Calculations on a substitutional sodium impurity at the indium site in ZnInGaO4 [R3m] (ordered approximant, 1×10²⁶ neutral defects/m³) with HSE06 (partly with r2SCAN force constants) + T-matrix and Boltzmann transport (remark: the same calculation in r2SCAN missed its lab check; the real, disordered material conducts heat much less well) yield a κL (⊥ c, 300 K) of 18.5 W m⁻¹ K⁻¹ and a κph(300 K) along c of 13.6 W m⁻¹ K⁻¹.
With HSE06 (partly with r2SCAN force constants) + T-matrix and Boltzmann transport, we obtain for a substitutional lanthanum impurity at the carbon site in 4H-SiC [P63mc] (4H, C(h) site, q = +3, La off-center, no phonon–carrier scattering, orientational average) (remark: the same calculation in r2SCAN missed its lab check on dopants that give free carriers; the defect's scattering is probably a little low; from a small supercell, whose images affect the defect strongly) a lattice thermal conductivity at 300 K for a defect concentration of 1 × 10¹⁷ cm⁻³ of 466 W m⁻¹ K⁻¹, a kL (300 K, defect conc. 1e18 cm⁻³) of 424 W m⁻¹ K⁻¹, a κL at 300 K with 1 × 10¹⁹ defects/cm³ of 277 W m⁻¹ K⁻¹ and a phonon thermal conductivity at 300 K and a defect density of 1 × 10²⁰ cm⁻³ of 104 W m⁻¹ K⁻¹.